Simulation summary

Formula; Symmetry; Theory; Result
Fe3CrO6; Cm, monoclinic; HSE06; "calculated minimum direct energy gap 3.23 eV; density ρ 4.80 g/cc; signed distance to the hull of all other phases (positive above) 32 meV per atom"
TiW2O7; P21, monoclinic; r2SCAN+U+rVV10; atomic volume 11.3 Å^3/atom